r2SCAN run on a-InGaZnO₄ at a low density of 4.75 g/cm³, O atom (bonded to 1 In, 1 Ga and 2 Zn; 3.91 Å from the defect) at an O vacancy (charge +2; the missing O was bonded to 1 In, 1 Ga and 1 Zn; nearest metals Ga at 2.1 Å, In at 2.5 Å, Zn at 2.5 Å, In at 3.3 Å and Ga at 3.4 Å) (remark: not checked against measurements; a learned potential made the glass; without the cell's charged background, about 0.2 eV higher per unit of positive charge; with the core hole its sign may differ) finished: initial-state O 1s binding-energy shift (relative to its element's mean in the defect-free film) = 0.30 eV, initial-state O 1s binding-energy shift (relative to the same atom without the defect) = 0.27 eV